Relaxed structures from a DFT study of O2 adsorbed on GaN(10-10), with one OH on each top Ga and one H on each top N

They can include metastable forms and reference structures, such as a clean host or a free molecule. Learned potentials proposed many of the starting structures, and made any amorphous part.

A slab (Ga48H24N48O14, net moment 2 μB), relaxed in r2SCAN+rVV10 with the first 66 atoms held:
134
Lattice="10.8451 0 0 -4.9375 9.0948 0 0 0 31" pbc="T T F"
H 3.904 1.335 5
H 6.695 2.85 5.001
H -1.358 4.366 5.001
H 1.434 5.881 5.001
H 4.227 7.397 5
H -3.826 8.913 5
O 1.875 0.175 5.474
O 4.667 1.692 5.474
O 7.458 3.207 5.474
O -0.595 4.723 5.474
O 2.197 6.238 5.474
O 4.99 7.754 5.474
H 8.355 1.286 6.27
H 0.302 2.801 6.27
H 3.094 4.317 6.27
H 5.886 5.833 6.27
H -2.167 7.349 6.27
H 0.626 8.865 6.27
Ga 1.416 0.73 7.147
Ga 4.208 2.245 7.147
Ga 7 3.761 7.147
Ga -1.053 5.277 7.147
Ga 1.739 6.793 7.147
Ga 4.531 8.308 7.147
N 8.535 0.926 7.213
N 0.482 2.442 7.213
N 3.275 3.957 7.213
N 6.067 5.473 7.213
N -1.986 6.989 7.213
N 0.806 8.505 7.213
Ga 6.812 0.773 8.089
N 3.098 0.956 8.089
Ga -1.241 2.288 8.089
N 5.89 2.471 8.09
Ga 1.551 3.804 8.089
N -2.163 3.987 8.09
Ga 4.343 5.32 8.089
N 0.629 5.503 8.089
Ga -3.71 6.836 8.089
N 3.421 7.019 8.089
Ga -0.918 8.352 8.089
N -4.632 8.535 8.089
Ga 0.002 0.001 9.917
N 7.124 0.199 9.915
Ga 2.794 1.516 9.917
N -0.929 1.715 9.915
Ga 5.586 3.032 9.918
N 1.863 3.231 9.915
Ga -2.467 4.548 9.918
N 4.656 4.747 9.915
Ga 0.325 6.064 9.917
N -3.397 6.262 9.915
Ga 3.117 7.58 9.917
N -0.605 7.778 9.915
Ga 5.424 0.001 10.837
N 1.702 0.199 10.839
Ga 8.216 1.518 10.838
N 4.494 1.715 10.839
Ga 0.163 3.033 10.837
N 7.285 3.231 10.84
Ga 2.955 4.549 10.837
N -0.767 4.746 10.839
Ga 5.747 6.064 10.838
N 2.025 6.262 10.839
Ga -2.306 7.58 10.837
N 4.817 7.778 10.839
Ga 1.397 0.759 12.671
N 8.521 0.957 12.668
Ga 4.189 2.275 12.671
N 0.468 2.472 12.668
Ga 6.981 3.792 12.671
N 3.26 3.988 12.668
Ga -1.071 5.307 12.671
N 6.052 5.504 12.668
Ga 1.72 6.823 12.671
N -2.001 7.02 12.668
Ga 4.513 8.339 12.67
N 0.791 8.535 12.668
Ga 6.82 0.759 13.587
N 3.098 0.956 13.594
Ga -1.233 2.275 13.588
N 5.89 2.472 13.591
Ga 1.559 3.791 13.588
N -2.163 3.988 13.593
Ga 4.351 5.307 13.587
N 0.629 5.504 13.593
Ga -3.702 6.822 13.588
N 3.421 7.019 13.592
Ga -0.91 8.338 13.589
N -4.632 8.535 13.592
Ga -0.006 0.016 15.417
N 7.127 0.199 15.414
Ga 2.787 1.532 15.419
N -0.927 1.714 15.415
Ga 5.579 3.048 15.415
N 1.866 3.229 15.416
Ga -2.474 4.564 15.417
N 4.657 4.745 15.414
Ga 0.318 6.08 15.418
N -3.396 6.261 15.415
Ga 3.11 7.596 15.417
N -0.604 7.778 15.418
N 1.719 0.169 16.292
N 4.513 1.685 16.292
N 7.304 3.201 16.291
N -0.749 4.717 16.292
N 2.043 6.233 16.291
N 4.835 7.748 16.291
Ga 8.231 1.487 16.355
Ga 0.178 3.003 16.356
Ga 2.971 4.52 16.355
Ga 5.762 6.034 16.355
Ga -2.292 7.55 16.357
Ga 0.504 9.066 16.358
H 1.516 0.517 17.234
H 4.311 2.04 17.232
H 7.099 3.548 17.234
H -0.953 5.064 17.235
H 1.84 6.583 17.233
H 4.632 8.095 17.235
O 8.449 0.801 18.028
O 0.391 2.315 18.029
O 3.192 3.835 18.029
O 5.979 5.346 18.028
O -2.083 6.849 18.026
O 0.743 8.376 18.027
H 9.166 1.246 18.499
H 1.111 2.754 18.501
H 3.912 4.279 18.497
H 6.699 5.789 18.497
H -1.385 7.303 18.515
H 1.464 8.825 18.488
O 3.072 0.802 19.328
O 4.011 1.372 19.823

A slab (Ga48H24N48O14, net moment 2 μB), relaxed in r2SCAN+rVV10 with the first 66 atoms held:
134
Lattice="10.8451 0 0 -4.9375 9.0948 0 0 0 31" pbc="T T F"
H 3.904 1.335 5
H 6.695 2.85 5.001
H -1.358 4.366 5.001
H 1.434 5.881 5.001
H 4.227 7.397 5
H -3.826 8.913 5
O 1.875 0.175 5.474
O 4.667 1.692 5.474
O 7.458 3.207 5.474
O -0.595 4.723 5.474
O 2.197 6.238 5.474
O 4.99 7.754 5.474
H 8.355 1.286 6.27
H 0.302 2.801 6.27
H 3.094 4.317 6.27
H 5.886 5.833 6.27
H -2.167 7.349 6.27
H 0.626 8.865 6.27
Ga 1.416 0.73 7.147
Ga 4.208 2.245 7.147
Ga 7 3.761 7.147
Ga -1.053 5.277 7.147
Ga 1.739 6.793 7.147
Ga 4.531 8.308 7.147
N 8.535 0.926 7.213
N 0.482 2.442 7.213
N 3.275 3.957 7.213
N 6.067 5.473 7.213
N -1.986 6.989 7.213
N 0.806 8.505 7.213
Ga 6.812 0.773 8.089
N 3.098 0.956 8.089
Ga -1.241 2.288 8.089
N 5.89 2.471 8.09
Ga 1.551 3.804 8.089
N -2.163 3.987 8.09
Ga 4.343 5.32 8.089
N 0.629 5.503 8.089
Ga -3.71 6.836 8.089
N 3.421 7.019 8.089
Ga -0.918 8.352 8.089
N -4.632 8.535 8.089
Ga 0.002 0.001 9.917
N 7.124 0.199 9.915
Ga 2.794 1.516 9.917
N -0.929 1.715 9.915
Ga 5.586 3.032 9.918
N 1.863 3.231 9.915
Ga -2.467 4.548 9.918
N 4.656 4.747 9.915
Ga 0.325 6.064 9.917
N -3.397 6.262 9.915
Ga 3.117 7.58 9.917
N -0.605 7.778 9.915
Ga 5.424 0.001 10.837
N 1.702 0.199 10.839
Ga 8.216 1.518 10.838
N 4.494 1.715 10.839
Ga 0.163 3.033 10.837
N 7.285 3.231 10.84
Ga 2.955 4.549 10.837
N -0.767 4.746 10.839
Ga 5.747 6.064 10.838
N 2.025 6.262 10.839
Ga -2.306 7.58 10.837
N 4.817 7.778 10.839
Ga 1.397 0.759 12.671
N 8.521 0.957 12.668
Ga 4.189 2.275 12.67
N 0.467 2.472 12.668
Ga 6.981 3.791 12.671
N 3.26 3.988 12.667
Ga -1.072 5.307 12.67
N 6.052 5.504 12.668
Ga 1.72 6.823 12.67
N -2.002 7.019 12.668
Ga 4.513 8.338 12.671
N 0.791 8.535 12.667
Ga 6.82 0.759 13.587
N 3.098 0.956 13.592
Ga -1.233 2.275 13.589
N 5.89 2.472 13.592
Ga 1.559 3.791 13.587
N -2.163 3.987 13.593
Ga 4.351 5.306 13.587
N 0.629 5.503 13.591
Ga -3.702 6.823 13.589
N 3.421 7.019 13.591
Ga -0.91 8.338 13.586
N -4.632 8.535 13.593
Ga -0.005 0.015 15.418
N 7.126 0.198 15.414
Ga 2.787 1.532 15.416
N -0.927 1.713 15.417
Ga 5.578 3.048 15.416
N 1.865 3.229 15.414
Ga -2.474 4.564 15.417
N 4.657 4.745 15.414
Ga 0.317 6.08 15.415
N -3.396 6.261 15.417
Ga 3.109 7.595 15.416
N -0.603 7.778 15.412
N 1.721 0.169 16.291
N 4.512 1.685 16.291
N 7.303 3.202 16.29
N -0.749 4.717 16.29
N 2.042 6.232 16.29
N 4.833 7.747 16.289
Ga 8.229 1.487 16.354
Ga 0.178 3.004 16.356
Ga 2.97 4.518 16.354
Ga 5.761 6.034 16.355
Ga -2.288 7.55 16.356
Ga 0.501 9.066 16.354
H 1.517 0.513 17.235
H 4.308 2.032 17.234
H 7.1 3.548 17.233
H -0.952 5.067 17.232
H 1.839 6.579 17.234
H 4.635 8.093 17.234
O 8.438 0.805 18.03
O 0.401 2.327 18.032
O 3.188 3.834 18.028
O 5.972 5.339 18.026
O -2.048 6.857 18.023
O 0.72 8.381 18.028
H 9.136 1.267 18.512
H 1.121 2.776 18.496
H 3.908 4.278 18.496
H 6.675 5.792 18.511
H -1.33 7.307 18.488
H 1.436 8.829 18.498
O 6.233 8.412 19.205
O 5.787 8.985 20.166

A slab (Ga48H24N48O14, net moment 2 μB), relaxed in r2SCAN+rVV10 with the first 66 atoms held:
134
Lattice="10.8451 0 0 -4.9375 9.0948 0 0 0 31" pbc="T T F"
H 3.904 1.335 5
H 6.695 2.85 5.001
H -1.358 4.366 5.001
H 1.434 5.881 5.001
H 4.227 7.397 5
H -3.826 8.913 5
O 1.875 0.175 5.474
O 4.667 1.692 5.474
O 7.458 3.207 5.474
O -0.595 4.723 5.474
O 2.197 6.238 5.474
O 4.99 7.754 5.474
H 8.355 1.286 6.27
H 0.302 2.801 6.27
H 3.094 4.317 6.27
H 5.886 5.833 6.27
H -2.167 7.349 6.27
H 0.626 8.865 6.27
Ga 1.416 0.73 7.147
Ga 4.208 2.245 7.147
Ga 7 3.761 7.147
Ga -1.053 5.277 7.147
Ga 1.739 6.793 7.147
Ga 4.531 8.308 7.147
N 8.535 0.926 7.213
N 0.482 2.442 7.213
N 3.275 3.957 7.213
N 6.067 5.473 7.213
N -1.986 6.989 7.213
N 0.806 8.505 7.213
Ga 6.812 0.773 8.089
N 3.098 0.956 8.089
Ga -1.241 2.288 8.089
N 5.89 2.471 8.09
Ga 1.551 3.804 8.089
N -2.163 3.987 8.09
Ga 4.343 5.32 8.089
N 0.629 5.503 8.089
Ga -3.71 6.836 8.089
N 3.421 7.019 8.089
Ga -0.918 8.352 8.089
N -4.632 8.535 8.089
Ga 0.002 0.001 9.917
N 7.124 0.199 9.915
Ga 2.794 1.516 9.917
N -0.929 1.715 9.915
Ga 5.586 3.032 9.918
N 1.863 3.231 9.915
Ga -2.467 4.548 9.918
N 4.656 4.747 9.915
Ga 0.325 6.064 9.917
N -3.397 6.262 9.915
Ga 3.117 7.58 9.917
N -0.605 7.778 9.915
Ga 5.424 0.001 10.837
N 1.702 0.199 10.839
Ga 8.216 1.518 10.838
N 4.494 1.715 10.839
Ga 0.163 3.033 10.837
N 7.285 3.231 10.84
Ga 2.955 4.549 10.837
N -0.767 4.746 10.839
Ga 5.747 6.064 10.838
N 2.025 6.262 10.839
Ga -2.306 7.58 10.837
N 4.817 7.778 10.839
Ga 1.397 0.76 12.67
N 8.52 0.956 12.668
Ga 4.189 2.275 12.671
N 0.468 2.472 12.668
Ga 6.981 3.791 12.672
N 3.26 3.988 12.668
Ga -1.072 5.307 12.67
N 6.051 5.503 12.669
Ga 1.721 6.823 12.671
N -2.001 7.019 12.667
Ga 4.512 8.338 12.671
N 0.791 8.535 12.668
Ga 6.82 0.759 13.589
N 3.098 0.956 13.593
Ga -1.233 2.275 13.587
N 5.889 2.472 13.594
Ga 1.559 3.791 13.588
N -2.163 3.988 13.592
Ga 4.351 5.306 13.59
N 0.629 5.503 13.592
Ga -3.701 6.822 13.587
N 3.421 7.019 13.594
Ga -0.91 8.338 13.588
N -4.632 8.535 13.591
Ga -0.005 0.016 15.415
N 7.126 0.198 15.417
Ga 2.787 1.532 15.417
N -0.927 1.713 15.414
Ga 5.578 3.048 15.419
N 1.865 3.23 15.415
Ga -2.475 4.564 15.417
N 4.657 4.746 15.419
Ga 0.317 6.079 15.417
N -3.395 6.262 15.414
Ga 3.11 7.595 15.419
N -0.604 7.777 15.415
N 1.72 0.169 16.291
N 4.512 1.685 16.292
N 7.304 3.201 16.292
N -0.749 4.716 16.292
N 2.042 6.232 16.292
N 4.837 7.749 16.291
Ga 8.232 1.488 16.356
Ga 0.178 3.002 16.355
Ga 2.969 4.519 16.357
Ga 5.765 6.035 16.358
Ga -2.291 7.55 16.355
Ga 0.501 9.066 16.356
H 1.515 0.516 17.234
H 4.307 2.032 17.235
H 7.101 3.551 17.234
H -0.953 5.063 17.235
H 1.84 6.58 17.235
H 4.635 8.103 17.232
O 8.454 0.803 18.029
O 0.394 2.314 18.028
O 3.178 3.818 18.026
O 6.004 5.346 18.027
O -2.075 6.863 18.029
O 0.713 8.378 18.029
H 9.174 1.248 18.497
H 1.114 2.757 18.497
H 3.876 4.272 18.516
H 6.727 5.795 18.487
H -1.358 7.308 18.5
H 1.433 8.817 18.502
O 3.384 6.866 19.324
O 4.32 7.429 19.832

A slab (Ga48H24N48O14, net moment 2 μB), relaxed in r2SCAN+rVV10 with the first 66 atoms held:
134
Lattice="10.8451 0 0 -4.9375 9.0948 0 0 0 31" pbc="T T F"
H 3.904 1.335 5
H 6.695 2.85 5.001
H -1.358 4.366 5.001
H 1.434 5.881 5.001
H 4.227 7.397 5
H -3.826 8.913 5
O 1.875 0.175 5.474
O 4.667 1.692 5.474
O 7.458 3.207 5.474
O -0.595 4.723 5.474
O 2.197 6.238 5.474
O 4.99 7.754 5.474
H 8.355 1.286 6.27
H 0.302 2.801 6.27
H 3.094 4.317 6.27
H 5.886 5.833 6.27
H -2.167 7.349 6.27
H 0.626 8.865 6.27
Ga 1.416 0.73 7.147
Ga 4.208 2.245 7.147
Ga 7 3.761 7.147
Ga -1.053 5.277 7.147
Ga 1.739 6.793 7.147
Ga 4.531 8.308 7.147
N 8.535 0.926 7.213
N 0.482 2.442 7.213
N 3.275 3.957 7.213
N 6.067 5.473 7.213
N -1.986 6.989 7.213
N 0.806 8.505 7.213
Ga 6.812 0.773 8.089
N 3.098 0.956 8.089
Ga -1.241 2.288 8.089
N 5.89 2.471 8.09
Ga 1.551 3.804 8.089
N -2.163 3.987 8.09
Ga 4.343 5.32 8.089
N 0.629 5.503 8.089
Ga -3.71 6.836 8.089
N 3.421 7.019 8.089
Ga -0.918 8.352 8.089
N -4.632 8.535 8.089
Ga 0.002 0.001 9.917
N 7.124 0.199 9.915
Ga 2.794 1.516 9.917
N -0.929 1.715 9.915
Ga 5.586 3.032 9.918
N 1.863 3.231 9.915
Ga -2.467 4.548 9.918
N 4.656 4.747 9.915
Ga 0.325 6.064 9.917
N -3.397 6.262 9.915
Ga 3.117 7.58 9.917
N -0.605 7.778 9.915
Ga 5.424 0.001 10.837
N 1.702 0.199 10.839
Ga 8.216 1.518 10.838
N 4.494 1.715 10.839
Ga 0.163 3.033 10.837
N 7.285 3.231 10.84
Ga 2.955 4.549 10.837
N -0.767 4.746 10.839
Ga 5.747 6.064 10.838
N 2.025 6.262 10.839
Ga -2.306 7.58 10.837
N 4.817 7.778 10.839
Ga 1.397 0.759 12.671
N 8.521 0.956 12.668
Ga 4.189 2.275 12.671
N 0.468 2.472 12.668
Ga 6.981 3.791 12.671
N 3.259 3.988 12.668
Ga -1.071 5.307 12.671
N 6.052 5.504 12.668
Ga 1.72 6.822 12.671
N -2.001 7.02 12.668
Ga 4.512 8.339 12.67
N 0.791 8.535 12.668
Ga 6.82 0.759 13.588
N 3.098 0.956 13.593
Ga -1.233 2.275 13.588
N 5.89 2.472 13.592
Ga 1.559 3.791 13.589
N -2.163 3.988 13.592
Ga 4.351 5.307 13.587
N 0.629 5.504 13.594
Ga -3.702 6.822 13.588
N 3.421 7.019 13.592
Ga -0.909 8.338 13.589
N -4.632 8.535 13.592
Ga -0.006 0.017 15.417
N 7.126 0.198 15.415
Ga 2.786 1.532 15.418
N -0.928 1.714 15.415
Ga 5.578 3.048 15.417
N 1.865 3.23 15.417
Ga -2.475 4.563 15.417
N 4.658 4.746 15.414
Ga 0.318 6.079 15.419
N -3.396 6.261 15.415
Ga 3.11 7.595 15.417
N -0.603 7.777 15.417
N 1.719 0.17 16.291
N 4.511 1.685 16.291
N 7.303 3.201 16.292
N -0.751 4.716 16.29
N 2.044 6.232 16.293
N 4.835 7.749 16.292
Ga 8.231 1.487 16.355
Ga 0.177 3.003 16.356
Ga 2.972 4.518 16.358
Ga 5.762 6.035 16.355
Ga -2.292 7.551 16.355
Ga 0.502 9.067 16.357
H 1.515 0.517 17.234
H 4.308 2.035 17.233
H 7.1 3.548 17.235
H -0.949 5.061 17.235
H 1.841 6.578 17.236
H 4.631 8.096 17.235
O 8.449 0.801 18.029
O 0.389 2.308 18.028
O 3.212 3.826 18.025
O 5.981 5.349 18.029
O -2.082 6.869 18.032
O 0.726 8.39 18.033
H 9.168 1.245 18.497
H 1.093 2.76 18.511
H 3.93 4.276 18.489
H 6.697 5.797 18.5
H -1.383 7.331 18.512
H 1.446 8.839 18.496
O 0.637 5.38 19.208
O 0.211 5.977 20.165
